crystal  symmetry  system  theory  cohesive energy [eV per atom]  observed
K₃B₆O₁₀Cl  R3m, No. 160  -  DFT (r2SCAN)  6.00  -
MgBr₂ (magnesium bromide)  P3̄m1, No. 164  r2SCAN+rVV10 optimized structure  AFQMC  3.23  cohesive energy = 214 kcal/mol (298 K)
chalcopyrite ZnGeAs₂  -  -  DFT (r2SCAN)  2.99  -
calomel (HgCl)  -  r2SCAN+rVV10 optimized structure  RPA  1.45  cohesive energy = 631.21 kJ/mol for Hg2Cl2 (enthalpy of atomisation at 298.15 K)
LuCo₃B₂ (lutetium cobalt boride)  P6/mmm, No. 191  -  DFT (r2SCAN)  5.56  -
orthorhombic SrZrO₃  Pnma, No. 62  -  DFT (r2SCAN)  6.78  -
ilmenite FeTiO₃  R3̄, No. 148  geometry: r2SCAN+U  RPA  5.74  -
FePS3  C2/m  -  DFT (r2SCAN)  3.80  -
D019 Sc₃In  -  -  DFT (r2SCAN)  4.00  -
alpha-FeP₄  P2₁/c, No. 14  -  r2SCAN+rVV10  4.19  -
Tl₃VS₄ (thallium vanadium sulfide)  I4̄3m, No. 217  -  DFT (r2SCAN)  3.58  -
nickelphosphide (Ni₃P)  -  -  r2SCAN+rVV10  5.02  -
hcp Gd  P6₃/mmc, No. 194  -  DFT (r2SCAN)  4.02  cohesive energy = 397.5 kJ/mol (atomisation enthalpy)
rock-salt BaS  Fm-3m  on the r2SCAN+rVV10 structure  RPA  4.70  cohesive energy = 217.6 kcal/mol (experimental atomization energy per formula unit)
Ag2MoO4  Fd-3m  -  DFT (r2SCAN)  4.54  -
C14 TaMn₂  -  -  DFT (r2SCAN)  4.90  -